Calculated properties

1. Ni2As in Fm-3m, (111) surface, 12.5 Å film: SOGGA surface energy 1.10 J/m²